| Crystal | Space group | Functional | Remark | Energy of mixing from PtCl3I and PtBr3I in the C2/m structure [meV/atom] |
|---|---|---|---|---|
| Pt2BrCl5I2 | Cm | DFT-LDA | doubtful: it includes the strain energy of another functional's geometry | -2.45 |